First-principles data

1. HfCl4 adsorbed on bare NiO(100), coverage 0.73 per nm², intact: r2SCAN+rVV10 (remark: no Hubbard U) shortest bond from adsorbate Cl to surface Ni 2.48 Å, shortest bond from adsorbate Hf to surface O 1.92 Å, largest change in Hf-Cl bond length on adsorption 0.129 Å